First-principles data

Within HSE06, BaCu10MnSb4S13 (Fmm2) is found to have a site magnetic moment (max.) of 4.26 μ_B and a net magnetization of 0.10 T.

Hf4Pd16Sc2Si7 (P4/mmm) was studied in LDA, where its magnetic moment per atom equals 0.00 Bohr magnetons per atom.

Ca2SiS4 (Pnma) was studied in r2SCAN+rVV10, where its elastic shear modulus equals 21 GPa and its elastic modulus equals 55 GPa.

B16IrO48Rh15 (R-3) was studied in r2SCAN, without spin-orbit coupling, at 300 K, where its conduction-band density of states effective mass equals 2.57 m₀ and its hole density-of-states effective mass equals 16.99 m₀.

AcLiMgN2 (P2/m) was studied in DD-r2SCANH with spin-orbit coupling, where its computed VBM–CBM gap equals 2.61 eV.

Within r2SCAN, Mg12Sc2SiY (P21/m) is found to have a magnetic moment per atom of 0.00 Bohr magnetons per atom.

Within r2SCAN+rVV10, against HSE06's band edges, an interstitial H atom in CaSc2Te4 (P2/m) is found to have a depth of the deepest CTL from the closest band edge of 0.32 eV, a defect donor level below the conduction band edge of 0.32 eV, an acceptor charge transition level referenced to the VBM of 0.53 eV and a formation energy of interstitial H⁺ with the Fermi level at the valence band maximum of 1.17 eV.

Within vdW-DF-cx, Cu7In3Pd8 (Cmmm) is found to have a magnetic moment per atom of 0.00 Bohr magnetons per atom.